DFT results

r2SCAN meta-GGA predicts that Ga₄InAsPSb₃ (P1) has a calculated density of 5.364 g cm⁻³, an average distance from each atom to its closest neighbor of 2.530 Å, a lattice parameter a of 4.234 Å, a b-axis lattice constant of 7.292 Å, a unit-cell parameter c of 9.497 Å and an avg. NN distance at the Ga site (4 neighbors) of 2.555 Å. r2SCAN meta-GGA gives GeSiO4 (I41md) (-1.5% biaxial strain in the (001) plane) a lowest optical-branch frequency at the BZ center (negative for an imaginary mode) of 193.9 cm^-1, an average high-frequency dielectric constant of 3.581, a long-wavelength refractive index n_∞ averaged over polarisation directions of 1.892 and an optical birefringence (extraordinary minus ordinary) of 0.080. r2SCAN meta-GGA gives AgNiCo (P3m1) (on the lattice of CoNiCu) a magnetization M of 0.79 μ_B/atom. r2SCAN meta-GGA gives Al₂InAg₃Se₆ (I-4) an electron effective mass m* of 0.14 m₀.